SrW2O6 (#162) / GGA-PBEsol / formation energy per atom: -2.31 eV atom⁻¹
LiCa5Ag5Sn (#44) / MACE-MPA-0 (machine-learned potential) / formation energy per atom: -0.35 eV atom⁻¹
Pd2CuGe (#225) / r2SCAN meta-GGA / formation energy per atom: -0.30 eV atom⁻¹
ZnSnCl6 (#149) / MACE-MPA-0 (machine-learned potential) / formation energy per atom: -1.00 eV atom⁻¹
CoTi2S4 (#12) / HSE06 hybrid DFT (remark: doubtful: it includes the strain energy of another functional's geometry) / formation energy per atom: -1.20 eV atom⁻¹
ZrTeS4 (P2/m) / rev-vdW-DF2 / formation energy per atom: -0.87 eV atom⁻¹
MgCuAgI4 (#39) / r2SCAN meta-GGA / formation energy per atom: -0.78 eV atom⁻¹
LiH3NBr (#4) / PBEsol+D3(BJ) (remark: doubtful: it includes the strain energy of another functional's geometry) / formation energy per atom: -0.90 eV atom⁻¹
SbAlO3 (#160) / r2SCAN meta-GGA / formation energy per atom: -2.31 eV atom⁻¹
AgBSi4N4 (#215) / PET-OMAD-S (machine-learned potential) / formation energy per atom: 1.27 eV atom⁻¹
La4Ag2PbGa (#166) / AM05 (remark: doubtful: it includes the strain energy of another functional's geometry) / formation energy per atom: -0.38 eV atom⁻¹
HfTi2Si3 (#2) / SCAN (remark: doubtful: it includes the strain energy of another functional's geometry) / formation energy per atom: -0.77 eV atom⁻¹